Computed values

compound; space group; lab value; method; heat of formation [eV/atom]
RhVOF4; P21/c; -; r2SCAN+U; -2.4
Be2SiO4; Pmn21; Be2SiO4 (R-3): formation enthalpy -2149.3 kJ/mol (298.15 K); r2SCAN; -2.9
Fe₂GaB₂ (iron gallium boride); I4₁/amd; -; r2SCAN; -0.1
MgV₄O₅ (magnesium vanadium oxide); C2/m; -; r2SCAN+U; -2.1
P₃N₅; P2₁/c; P3N5 (phase not stated): formation enthalpy -71.4 kcal/mol (relative to white phosphorus); r2SCAN; -0.4
Tb₂ScGe₂ (terbium scandium germanide); P4/mbm; -; r2SCAN; -0.9
Bi₂CoSnO₆ (bismuth cobalt tin oxide); P-1; -; r2SCAN+U+rVV10; -1.5
Nb₄Si₃ (niobium silicide); P2₁/c; -; r2SCAN; -0.7